Simulation summary

With r2SCAN+rVV10, we obtain for the etch step (*N)2Si(OH)2 + H2O(g) → (*N)Si(OH)3 + *NH (H2O breaking the Si-N back bond; once the site has reacted with 1 H2O; the site also has a dative bond to *NH2) on β-Si3N4(0001) passivated by 6.0 NH2 and 6.0 NH per nm² (1.50 nm² surface cell) (remark: other bonds change too) a zero-point correction to the reaction energy (from the separated reactants to the product) of 0.04 eV.
Calculations on the etch step *ZrF2 + HF(g) → *ZrF2-F + H (on 1 O) (HF splitting its H-F bond) on fluorinated monoclinic ZrO2(001), with 7.5 bridging F per nm² (1.07 nm² surface cell) with r2SCAN+rVV10 yield a zero-point correction to the reaction energy (from the separated reactants to the product) of 0.10 eV.
Calculations on the etch step (*Si)2(*SiF)CF + F2(g) → (*Si)2CF2 + *SiF2 (F2 breaking the C-Si dimer bond; C in place of the reacting Si atom) on fluorine-passivated Si(100)-2×1 surface with one fluorine atom on each dimer atom (1.18 nm² surface cell) with r2SCAN+rVV10 yield a zero-point correction to the reaction energy (from the separated reactants to the product) of 0.09 eV.
With r2SCAN+rVV10, we obtain for the etch step HCl(g) → Cl (on 1 Hf) + H (on 1 O) (HCl splitting its H-Cl bond, starting over Hf and O) on bare m-HfO2(-111) surface (1.31 nm² surface cell) a zero-point correction to the reaction energy (from the separated reactants to the product) of 0.15 eV.
With r2SCAN+rVV10, we obtain for the etch step *WI + *I → WI2(g) (the W is an adatom, and takes I from the terrace) on W(110) with 3.5×10¹⁴ I/cm² on its terrace (1.13 nm² surface cell) (remark: another form of the site takes a further ligand with no barrier; the open-shell product is less sure) a zero-point correction to the reaction energy (to the separated products) of -0.04 eV.
With r2SCAN+rVV10, we obtain for the reaction Cl* + H* → HCl(g) (recombinative desorption) at neighbouring atoms of two dimers in one row (Si-Cl and Si-H) on otherwise clean Si(001)-2×1, with one Ge atom in the nearest like top site that isn't bonded to the site (2.36 nm² cell) a zero-point correction to the reaction energy (to the separated products) of -0.09 eV.
With r2SCAN+rVV10, we obtain for the reaction Si-OH + H2O → Si-OH + H2O of one molecule with one Si-OH bond in amorphous SiO2 with one OH group to six Si (modelled as Si36O75H6) (at one 1.6 Å bond picked as typical, with the attacked Si bonded to 4 O, and the leaving O to 1 H and 1 Si at an angle of 126° to the bond) (remark: the glass is a bond-switching model; an exchange, so it measures only a rearrangement of the glass) a zero-point correction to the reaction energy (from the free gas and the empty glass, with the by-product removed to the gas) of 0.00 eV.
Calculations on the reaction O-H* + O-Si(SiCl3)Cl2* → (O)2Si(SiCl3)Cl* + HCl (later ligand exchange; following O-H* + Si2Cl6 → O-Si(SiCl3)Cl2* + HCl; the grafted Si is bonded to one O and two OH of the surface; SiCl3 = trichlorosilyl) on α-Al2O3(0001), hydroxylated, 15.3 bridging OH groups/nm² (1.37 nm² surface cell) with r2SCAN+rVV10 (remark: other bonds change too) yield a zero-point correction to the reaction energy (to the separated products) of -0.12 eV.
With r2SCAN+rVV10, we obtain for the reaction Si-C + H2O → Si-OH + H-C of one molecule with one Si-C bond in H-free amorphous silicon oxycarbide with 9 at.% C (Si42C10O64 model) (at one 1.98 Å bond picked for a low product, with the attacked Si bonded to 3 O and 1 C, and the leaving C to 4 Si at angles of 108°, 108° and 120° to the bond) (remark: the glass is a bond-switching model) a zero-point correction to the reaction energy (from the free gas and the empty glass) of 0.14 eV.
With r2SCAN+rVV10, we obtain for the reaction Y-O + HF → Y-F + H-O of one molecule with one Y-O bond in Y2O3 in the amorphous state (attack on the Y of an YO6 unit at one 2.32 Å bond chosen for a low saddle point, leaving O shared by 3 Y at 96° and 131° to that bond) (remark: a learned potential made the glass; other bonds change too; the molecule falls apart with no barrier) a zero-point correction to the reaction energy (from the free gas and the empty glass) of 0.11 eV.
Calculations on the ligand transfer F* + HI → I* + HF, which hands I to a top Ga atom (originally bonded to 3 F and 2 O) on fluorinated β-Ga2O3(010), with 11.6 F per nm² (1.37 nm² cell) with r2SCAN+rVV10 (remark: the ligand ends on another atom; the surface is metastable, as it has a lower form) yield a zero-point correction to the reaction energy (from the separated reactants to the separated products) of 0.06 eV.
With r2SCAN+rVV10, we obtain for the reaction Si-O + NH3 → Si-NH2 + H-O of one molecule with one Si-O bond in Si4O5N2 in the amorphous state (one bond chosen as representative, 1.62 Å long, coordination 3 O + 1 N at the attacked Si and 2 Si at the leaving O, angle at that O 124°) (remark: a learned potential made the glass; other bonds change too; the attacked bond doesn't fully break) a zero-point correction to the reaction energy (from the free gas and the empty glass) of 0.16 eV.
With r2SCAN+rVV10, we obtain for the reaction PH3(g) → PH2* + H* (dissociative adsorption) at the two atoms of one dimer (bare As and bare As) on clean GaAs(001)-c(4×4)β (the dimer is the middle one of its block, 1.28 nm² cell) (remark: other bonds change too) a zero-point correction to the reaction energy (from the separated reactants to the product) of 0.03 eV.
With r2SCAN+rVV10, we obtain for the ligand transfer F* + BCl3 → Cl* + BFCl2, which hands Cl to a top Mg atom (originally bonded to 5 F) on MgF2(110) slab (1.58 nm² surface cell) (remark: the ligand ends on another atom) a zero-point correction to the reaction energy (from the separated reactants to the separated products) of 0.01 eV.
With r2SCAN+rVV10, we obtain for the reaction 2 Bi (top layer) → Bi2(g) + a dimer vacancy (desorption of a group V dimer) at the two atoms of one dimer (bare Bi and bare Bi) on clean Si(001)-(2×1) with a top layer of Bi (2.36 nm² surface cell) (remark: for the first to leave a perfect terrace) a zero-point correction to the reaction energy (to the separated products) of -0.06 eV.
With r2SCAN+rVV10, we obtain for the reaction O-H* + O-SiH2(NHtBu)* → (O)2SiH2* + tBuNH2 (later ligand exchange; following O-H* + SiH2(NHtBu)2 → O-SiH2(NHtBu)* + tBuNH2; the grafted Si is bonded to one O of the surface) on amorphous SiO2 with 4.1 OH groups per square nanometer (1.45 nm² surface cell) (remark: may be largely strain; one patch of a glass that a learned potential made) a zero-point correction to the reaction energy (to the separated products) of 0.03 eV.
With r2SCAN+rVV10, we obtain for the reaction Ga(CH3)3(g) → Ga(CH3)2* + CH3* (dissociative adsorption; Ga(CH3)2 goes to the N atom and CH3 to the Al atom) at two bonded surface atoms (bare Al and bare N) on clean (10-10)-oriented AlN surface (1.23 nm² surface cell) a zero-point correction to the reaction energy (from the separated reactants to the product) of 0.04 eV.
Calculations on the reaction AlCl3 → AlCl2* + Cl* (dissociative adsorption) on clean molybdenum (110) surface (1.12 nm² surface cell) with r2SCAN+rVV10 (remark: other bonds change too) yield a zero-point correction to the reaction energy (from the separated reactants to the product) of 0.01 eV.
With r2SCAN+rVV10, we obtain for the reaction O-H* + Hf(NEtMe)4 → O-Hf(NEtMe)3* + HNEtMe (first ligand exchange) on Ge(100)-(2×1), with one OH and one H on each dimer, and every OH on the same side of the row (1.28 nm² cell) a zero-point correction to the reaction energy (from the separated reactants to the separated products) of 0.06 eV.
With r2SCAN+rVV10, we obtain for the reaction F* + BF2* → BF3 (ligand's removal by a reducing agent's fragment; following BF3 → BF2* + F*; the grafted B is bonded to one Ir of the surface) on clean iridium (111) surface (1.02 nm² surface cell) a zero-point correction to the reaction energy (to the separated products) of 0.03 eV.
With r2SCAN+rVV10, we obtain for the reaction Al(CH3)3(g) → Al(CH3)2* + CH3* (dissociative adsorption; Al(CH3)2 goes to the N atom and CH3 to the Ga atom) at two bonded surface atoms (bare Ga and bare N) on clean (10-10)-oriented GaN surface (1.32 nm² surface cell) a zero-point correction to the reaction energy (from the separated reactants to the product) of 0.08 eV.
Calculations on the reaction Zr-O + H2O → Zr-OH + H-O of one molecule with one Zr-O bond in Zr2Al2O7 in the amorphous state (attack on the Zr of an ZrO7 unit at one 2.23 Å bond chosen for a low saddle point, leaving O shared by 3 Zr at 87° and 146° to that bond) with r2SCAN+rVV10 (remark: a learned potential made the glass; other bonds change too; the molecule falls apart with no barrier) yield a zero-point correction to the reaction energy (from the free gas and the empty glass) of 0.16 eV.
With r2SCAN+rVV10, we obtain for the reaction Si-C + HBr → Si-Br + H-C of one molecule with one Si-C bond in hydrogenated amorphous silicon carbonitride (SiCN:H) with 39% H (modelled as Si36N22C28H54) (at one 1.91 Å bond picked as typical, with the attacked Si bonded to 1 N and 3 C, and the leaving C to 4 Si at angles of 99°, 102° and 108° to the bond) (remark: the glass is a bond-switching model; the molecule splits at another bond first) a zero-point correction to the reaction energy (from the free gas and the empty glass) of 0.14 eV.
Calculations on the etch step *CuF + *F → CuF2(g) (the Cu is an adatom, and takes F from the terrace) on Cu(100) with 3.9×10¹⁴ F/cm² on its terrace (1.01 nm² surface cell) with r2SCAN+rVV10 (remark: the open-shell product is less sure) yield a zero-point correction to the reaction energy (to the separated products) of -0.01 eV.
Calculations on the etch step *PtCl3 + *Cl → PtCl4(g) (the Pt is an adatom, and takes Cl from the terrace) on Pt(111) with 0.9×10¹⁴ Cl/cm² on its terrace (1.07 nm² surface cell) with r2SCAN+rVV10 (remark: its electronic state is in doubt; the open-shell product is less sure) yield a zero-point correction to the reaction energy (to the separated products) of -0.02 eV.
Calculations on the reaction O-H* + MoO2Cl2 → O-MoO2Cl* + HCl (first ligand exchange) on hydroxylated hexagonal La2O3(0001), with 10.0 OH per nm² (1.20 nm² cell) with r2SCAN+rVV10 yield a zero-point correction to the reaction energy (from the separated reactants to the separated products) of -0.12 eV.
With r2SCAN+rVV10, we obtain for the ligand transfer F* + AlCl(CH3)2 → Cl* + AlF(CH3)2, which hands Cl to a top Zn atom (originally bonded to 5 F) on ZnF2(110) slab (1.65 nm² surface cell) (remark: the product has a lower form) a zero-point correction to the reaction energy (from the separated reactants to the separated products) of 0.00 eV.
Calculations on the reaction Ta-N + HF → Ta-F + H-N of one molecule with one Ta-N bond in Ta3N5 in the amorphous state (attack on the Ta of an TaN5 unit at one 1.96 Å bond chosen for a low saddle point, leaving N shared by 3 Ta at 98° and 151° to that bond) with r2SCAN+rVV10 (remark: a learned potential made the glass; other bonds change too; the molecule falls apart with no barrier; the attacked bond doesn't fully break) yield a zero-point correction to the reaction energy (from the free gas and the empty glass) of 0.11 eV.
With r2SCAN+rVV10, we obtain for the etch step *Sr + *OH + HI(g) → *Sr-I + H2O(g) (HI turning OH into H2O, with its I going to Sr) on hydroxylated tetragonal SrTiO3(001), SrO-ended, with 3.3 OH that bridge two Sr and 3.3 lattice OH per nm² (1.21 nm² surface cell) (remark: the surface is metastable, as it has a lower form) a zero-point correction to the reaction energy (from the separated reactants to the separated products) of 0.10 eV.